Simulation summary

| compound | symmetry | case | method | remark | result | experiment |
|---|---|---|---|---|---|---|
| GeSiC | P3m1 | neutral C-on-Ge antisite (next to 4 C), 24-atom cell | r2SCAN | - | DOS within ~0.4 eV of EF 0.199 states/eV per atom | - |
| (0001)-oriented hcp zinc metal surface | - | 16.2-Å-thick slab | revPBE | doubtful: it includes the strain energy of another functional's geometry | E_surf 0.11 J/m2 | surface energy = 0.575 J/m² (hcp, single crystal, (0001) face, cleavage) |